Simulation summary

At the r2SCAN level, orthorhombic AsGaIn4Sb4 (space group Imm2, No. 44) (biaxial ε∥ = +2.4%, (001) plane) shows a maximum first-shell Sb–neighbour separation r_max of 2.838 angstrom and a strain component in the direction normal to (001) of -2.516 %. According to r2SCAN, Al4As3Sb (space group Pmm2) has a maximum first-shell Sb–neighbour separation r_max of 2.640 angstrom. According to HSE06, monoclinic AsCo2S2Sb (space group P21, No. 4) (ε_[001] = +2%, uniaxial) has a maximum first-shell Sb–neighbour separation r_max of 2.498 angstrom and a mean transverse strain ε_trans of -0.220 %. At the HSE06 level, orthorhombic Al2As3Ga2Sb (space group Pmm2, No. 25) (biaxial ε∥ = -0.75%, (001) plane) shows a maximum first-shell Sb–neighbour separation r_max of 2.610 angstrom and a strain component in the direction normal to (001) of 0.677 %.